Simulation summary

aqueous reaction Si(NHSiH3)2(NH2)-NH2 + OH⁻ (Si–N scission, SiN_x cluster model), 3 extra explicit H2O, [etchant] = 1 M, associative pathway
functional: LC-ωPBE-D3(BJ)/SMD//B3LYP-D4
remark: this method missed its lab check; the change with temperature is unreliable; ωB97M-V's Si-N barriers are far below those from measured etch rates
log10 k (Eyring, per bond, k in s⁻¹, 80 °C, 1 M etchant): 1.7

aqueous-phase rupture of the Si–O linkage by H3PO4 in SiF3-OAs(OH)2 (a cluster mimicking oxide doped with arsenic), 3 extra explicit H2O, [etchant] = 1 M, associative pathway
functional: PBE0-D3(BJ)/SMD//B3LYP-D4
remark: this method missed its lab check; the change with temperature is unreliable
log10 k (Eyring, per bond, k in s⁻¹, 80 °C, 1 M etchant): 4.4
log10 k (Eyring, per bond, k in s⁻¹, 160 °C, 1 M etchant): 3.8